DFT results

| crystal | symmetry | case | method | remark | result |
|---|---|---|---|---|---|
| wurtzite AlN | P63mc | Ga on Al's site next to a vacancy of N, charge 0, spin 1/2, about C1 symmetry, nucleus: N with 3 Al at 1.86 to 1.87 Å and 1 Ga at 1.99 Å, 1.99 Å from the atom with the most spin | r2SCAN on HSE06 geometries | in a test radical the isotropic part was over 25% off the all-electron value | isotropic ¹⁴N hfcc 27.1 MHz; axial part b of the ¹⁴N hyperfine interaction (A∥ = a_iso + 2b) 3.27 MHz |
| Si0.5Ge0.5(100):OH,H with OH bonded to each dimer Si and H to each dimer Ge, on alternate sides of the row | - | reaction O-H* + ZnEt2 → O-ZnEt* + C2H6 (first ligand exchange), cell cross-section 1.22 nm² parallel to the surface | HSE06-D3(BJ)//r2SCAN+rVV10 | r2SCAN+rVV10 missed its lab check on barriers; one random arrangement of the alloy | ΔE‡ (from the adsorbed state) 0.84 eV; ETS relative to separated reactants -0.01 eV; activation energy of the reverse reaction starting from the adsorbed products 1.71 eV; maximum uphill energy along the full pathway through desorption, from any state to any later one 0.84 eV |
| non-crystalline Ga-Zn oxide of metal composition Ga:Zn = 1:5 | - | O atom (bonded to 1 Ga and 3 Zn at 1.83 to 2.27 Å), pristine, quenched model 6 | HSE06 on r2SCAN geometries | such values missed their lab check; a learned potential made the glass | ¹⁷O QCC (C_Q) -3.98 MHz |
| slab model of the monoclinic Hf0.5Zr0.5O2 (100) surface (P21/c, free-standing, 6 cation layers) | - | alternately stacked Hf and Zr planes, 2 F replacing one O at a coverage of 1 substitution(s) per 27 Å² cell on each face | HSE06 on r2SCAN+rVV10 geometries | not checked against measurements; the k-mesh can miss a band edge | depth of the bulk conduction band minimum below the mean vacuum level of the two faces 4.51 eV |
| wurtzite beryllia | - | O-vacancy-assisted migration of O-site S, path: the lowest for long-range travel within one plane, charge +2 | r2SCAN | a rival form or path lies close; not checked against measurements | pressure derivative of the migration barrier, dE_m/dP 1.1 Å³; ∂Em/∂ε_biax in the (001) plane, tensile strain positive 41 meV/%; min. dE_m/dε over orientations (uniaxial stress ∥ [100], tensile ε > 0) -41 meV/%; (∂Em/∂ε)_max over orientations, uniaxial stress along [100], tension positive 110 meV/% |
| COOH* on Rh(111) bearing 2.5 pre-adsorbed N,N′-dimethylacetamidinate (Me-amd) ligands per nm² | - | 1.57 nm² cell, Me-amd: N,N'-dimethylacetamidinate | optB88-vdW//rev-vdW-DF2 | the same calculation in rev-vdW-DF2 missed its lab check on clean surfaces | E_f [H2O(g)/CH4(g)/H2(g) reference] 0.75 eV |
| α-cristobalite SiO2(101) with a single-silanol density of 4.9 nm⁻² | - | reaction O-GaEt(OH)* + H2O → O-Ga(OH)2* + C2H6 (co-reactant's ligand exchange; following O-H* + GaEt3 → O-GaEt2* + C2H6 and then O-GaEt2* + H2O → O-GaEt(OH)* + C2H6; the grafted Ga is bonded to one O and one OH of the surface), calculated in a cell of 1.63 square nanometers | RPBE//r2SCAN+rVV10 | r2SCAN+rVV10 missed its lab check on barriers; a higher saddle may lie on the way | intrinsic activation energy (adsorbed state to transition state) 2.04 eV; TS energy relative to isolated reactants 1.37 eV; Ea,rev from an intermediate 1.99 eV |
| copper | Fm-3m, cubic | substitutional-interstitial V-N pair (V on the Cu site), 3.04 Å pair in a 108-site cell, 3 host atoms common to both first shells, N–Cu coordination number 6 | r2SCAN | - | change in total relaxation volume on association of the two defects -0.2 Å³; max. displacement of a matrix atom 0.18 Å; net Bader charge of vanadium 1.02 e; minimum V-Cu distance 2.54 Å; off-centre shift of vanadium relative to its lattice site 0.03 Å; net Bader charge of nitrogen -1.21 e |
| hydrogen interstitial (H_i) in amorphous In-Sn oxide with In:Sn = 9:1 | - | In–H configuration (1.87 Å), 2.63 Å between H and the closest O, charge state q = -1 | r2SCAN | a learned potential made the glass; this method's wavenumbers just missed their lab check | highest harmonic vibrational frequency of H 1250 1/cm; q_Bader(H) -0.46 e |
| interstitial O atom near the interface of HfO2 with GaN(0001) | - | 5.4 Å into the GaN from interface 2, the N face, (000-1), of GaN against HfO2, bonded to 4 Ga at charge +2, bonded to 2 Ga + 1 N at charge 0 | TASK | one site in one model; includes a wider rearrangement of the stack; the defect moves or rebonds away from this site; the same calculation in HSE06 missed its lab check | ε(+2/0) − E_VBM, GaN 1.04 eV |
| a-Na2Si2O5 | - | one N2 molecule, at the minimum-energy site of one simulation cell, centre 2.44 Å from the closest atom of the guest-free glass, closest contact N···Na = 2.48 Å | r2SCAN+rVV10 | not checked against measurements; a learned potential made the glass | incorporation energy relative to the isolated gas species (negative if bound) -0.10 eV; ΔZPE of dissolution 0.05 eV |
| hydroxylated monoclinic HfO2(-111) slab carrying 2.3 bridging and 2.3 terminal OH groups per square nanometer | - | band of the Si-O stretch of O bonded to Hf and Si (one mode per cell) at the reacting site after the step O-H* + SiCl4 → O-SiCl3* + HCl, cell covering 1.3 square nanometres | r2SCAN+rVV10 | such values missed their lab check in r2SCAN+rVV10; the product may have lower forms | vibrational frequency in the harmonic approximation 911 1/cm; ν̃_harm with H replaced by ²H 908 1/cm |